Crystal	Space group	Theory	Result	measured
orthorhombic Pt2Ca3Si2 (1 1 1) surface	Pbcm	DFT-r2SCAN	surface energy σ 0.98 J/m^2	-
tetragonal Al2CaTe4	P4/nbm	HSEsol	magnetization M 0.00 Bohr magnetons per atom	-
trigonal Mg2SrN2 (20-21) surface	P-3m1	DFT-r2SCAN	surface energy σ 1.05 J/m^2	-
LaCuOTe	P4/nmm	HSEsol	computed energy band gap 2.14 eV	band gap 2.4 eV (indirect)
tetragonal ordered Cd0.8Zn0.2Te	I-4	DFT-r2SCAN	E_form -0.57 eV atom⁻¹	-
cubic Ti8C7	Fm-3m	DFT-r2SCAN	magnetization M 0.00 Bohr magnetons per atom	-
trechmannite (AgAsS2)	-	DFT-r2SCAN	r2SCAN electronic dielectric constant 8.31	-
SrLa9Sn2O18	P-3	DFT-HSE06	computed energy band gap 3.32 eV	-